Simulation summary

At the HSE06 on r²SCAN geometries level, a Zn atom (bonded to 4 O; 2.97 Å from the defect) at interstitial H (charge -1; as a hydroxyl; nearest metals Ga at 2.4 Å, Ga at 2.6 Å, Zn at 2.9 Å, In at 2.9 Å and Zn at 3.0 Å) in a-InGaZnO4 (remark: such values missed their lab check; a learned potential made the glass; it may ionize in a larger cell; metals trap two of the electrons, and in HSE06 such forms are almost never as stable as charge +1; includes a lasting rearrangement of the glass) shows a ⁶⁷Zn quadrupole coupling constant (C_Q) of 27.6 MHz.